With DFT-r2SCAN, we obtain for TiTaNiAl$_{5}$ [P4/mmm] a bulk elastic modulus of 134 GPa.
Calculations on Fe$_{5}$Co$_{3}$PtNi [P4mm] with DFT-PBEsol yield an E$_{f}$ of 0.0 eV per atom.
Calculations on Rb2CaMgSb2 [P-4m2] with vdW-DF3-opt2 yield an average electron effective mass of 0.15 m0.
With DFT-PBEsol, we obtain for SrAgAs [P$\bar{6}$m2] an elastic tensor component C$_{13}$ of 19.65 GPa, an elastic tensor component C$_{33}$ of 83.13 GPa, an elastic tensor component C$_{44}$ of 22.23 GPa, a Voigt-Reuss-Hill Poisson ratio ν$_{VRH}$ of 0.269, a longitudinal wave velocity of the polycrystalline aggregate of 3.996 km/s and a polycrystalline transverse sound velocity of 2.245 km/s.
Calculations on Sr$_{2}$SnS$_{3}$ [C2/c] with DFT-r2SCAN yield a volume of 27 Å³/atom.
Calculations on ZrNbFe$_{2}$P$_{2}$ [Pmn2$_{1}$] ([001], [010] shear strain component = +1.5%) with PBEsol+DMFT yield a computed bandgap of 0.0 eV.
With DFT-HSE06, we obtain for NbP$_{2}$ [C2/m] (-3% equibiaxial strain in (010)) a computed bandgap of 0.0 eV.
Calculations on MnTe$_{2}$ [P$\bar{3}$m1] with DFT-r2SCAN (remark: doubtful: it includes the strain energy of another functional's geometry) yield an E$_{f}$ of -0.4 eV per atom. In the lab, MnTe2 (Pa-3) shows a formation enthalpy of -30 kcal/mol (298 K).
With DFT (LDA), we obtain for CS$_{2}$ [Cmce] (0.5 GPa) (remark: doubtful: it relaxed to a cell whose proportions differ from the given one's by over 8%) a reciprocal of the direction-averaged inverse hole effective mass of 0.844 m0.
With TPSS, we obtain for NbAg$_{2}$ [P6/mmm] an E$_{f}$ of 0.2 eV per atom.
With DFT-r2SCAN, we obtain for a free-standing 2D crystal of ZrSnSSe$_{3}$ (-1% in-plane uniaxial strain perpendicular to the shortest lattice vector) (remark: doubtful) a first-shell Sn bond distance (max.) of 2.824 Å.
Calculations on Ba$_{2}$YFe$_{3}$O$_{8}$ [P4/mmm] with DFT-r2SCAN yield an E$_{f}$ of -2.5 eV per atom.